According to LAK on r2SCAN geometries, a Ga atom (bonded to 5 O; 3.96 Å from the defect) at an O vacancy holding one H (charge -1; as H on metal; the missing O was bonded to 1 In, 1 Ga and 2 Zn; nearest metals Zn at 1.7 Å, Zn at 1.8 Å, Ga at 1.8 Å, In at 2.6 Å and Zn at 3.3 Å) in a-InGaZnO4 (cooling rate 270 K/ps) (remark: such values missed their lab check; a learned potential made the glass; it may ionize in a larger cell; metals trap two of the electrons, and in HSE06 such forms are almost never as stable as charge +1) has a quadrupole coupling C_Q of ⁷¹Ga of -8.3 MHz.
At the r2SCAN level, a Ga atom (bonded to 5 O; to 4 O without the defect; 3.56 Å from the defect) at an O vacancy (charge +2; the missing O was bonded to 3 Ga; nearest metals Ga at 1.9 Å, Ga at 2.1 Å, Ga at 2.3 Å, Ga at 3.0 Å and Ga at 3.1 Å) in amorphous Ga2O3 (remark: such values missed their lab check; a learned potential made the glass; includes a lasting rearrangement of the glass) shows a quadrupole coupling C_Q of ⁷¹Ga of 16.5 MHz and a field-gradient asymmetry η of 0.72.